First-principles data

1. NaCuCl4 (P21/c): DFT-HSE06 calculated Eg 1.78 eV
2. Hf4GaC2Sb (P-6m2): DFT-r2SCAN Re εr at 633 nm wavelength -2.8, imaginary part of the dielectric constant at a wavelength of 633 nm 16